DFT results

At the MACE-MPA-0+D3(BJ) (machine-learned potential) level, a neutral V_P center in AlBNP (space group R3m) (64-atom supercell, elemental reference states) shows an E_form of 2.99 eV.

At the r²SCAN+SOC level, a neutral P_As center (site 3 of 4) in Ga8P3As4Sb (space group Pm) (32-atom supercell, elemental reference states) shows an E_form of -0.09 eV.